Calculated properties

Task: estimate the HSE06 result for N on O's site in Al11O15N [P1] (site 1a at 0.78 0.74 0.99).
Answer: transition level above valence band (+1/0) 1.13 eV, transition level below conduction band (+1/0) 4.83 eV, transition level above valence band (0/-1) 1.26 eV and transition level below conduction band (0/-1) 4.70 eV

Task: estimate the HSE06 result for Sn on In's site in In8As7P [F-43m] (site 16e at 0.13 0.13 0.13) (remark: further charges may be stable).
Answer: transition level above valence band (+1/0) 0.53 eV and transition level below conduction band (+1/0) 0.00 eV